| crystal | case | functional | remark | result |
|---|---|---|---|---|
| α-cristobalite SiO2(101) surface with 4.9 single silanol groups per nm² | band of the bend of OH bonded to Si (the lower in wavenumber of 2 such; one mode per cell) at the reacting site before the step O-Ru(C5H5)* + H2O → O-Ru(OH)* + CpH (earlier: RuCp2 binds at O-H and loses Cp as CpH), 1.6 nm² surface cell | DFT (PBEsol) | not checked against measurements; rough, from few k-points | IIR per cell (in-plane, x + y) 230 km/mol |
| H/Si(100)-(2×1) at 1 ML coverage (one H on each dimerized Si) | band of the C-C stretch of CH2 bonded to C and Si (mixed with the C-C stretch of CH3 bonded to C; rock of CH3 bonded to C; the lower in wavenumber of 2 such; one mode per cell) at the reacting site after the step Si-H* + Si(nPr)Cl3 → Si-Si(nPr)Cl2* + HCl, 1.2 nm² surface cell | r2SCAN+rVV10 | not checked against measurements; the product may have lower forms | infrared band strength per cell for out-of-plane polarisation 0.4 km/mol |